First-principles data

We ran r²SCAN on Mg3HfTi2N6 (C2/m) (remark: doubtful) and found that its conduction-band effective mass is 0.44 m0. We ran PBEsol on Sn substituting for Ge in BaIn4Ge2 (P42/mnm) (1 in 8) and found that its density of states within about 0.4 eV of the Fermi energy is 0.469 states/eV per atom. We ran PBEsol on a neutral In-on-Au antisite (12-fold site) in Au8CuIn2 (Immm) (33-atom cell, from the pure elements) and found that its formation energy is -0.17 eV. We ran MS-PBEl on the (11-20) PtNbGe surface (#187) (6.5 Å film) and found that its density of states within about 0.2 eV of the Fermi energy is 0.785 states/eV per atom. When the (001) VScO3 surface (#62) (10.0 Å film) is calculated with GAM, the work function Φ is 3.67 eV. When a neutral Al-on-P antisite (site 3 of 4) in In5AlP6 (Pmm2) (24-atom cell) is calculated with SCAN+rVV10 (remark: doubtful: the moment doesn't fit the electron count, so bands are partly filled on this k-mesh), the total magnetic moment per cell is 1.178 μ_B and the largest single-site spin moment (m_max) is 0.094 μ_B. We ran HISS on a sheet of Ti2Sn3S4Se6 (Cm) (1 layer) and found that its calculated Eg (direct) is 1.653 eV. We ran optPBE-vdW on the (111) surface of Sc6Al2O (Fm-3m) (20.2 Å film) (remark: doubtful: it includes the strain energy of another functional's geometry) and found that its surface energy per unit area is 1.41 J m⁻².